When orthorhombic BeHgS₂ [Pmn2₁] is calculated with DFT-r2SCAN, the conduction-band effective mass is 0.24 m_0.
We ran r2SCAN+rVV10 on antimony incorporated on the iron sublattice (Sb_Fe) (15-fold site) in xifengite (Fe₅Si₃) (1 in 20) and found that its ΔE_sub is 2.94 eV.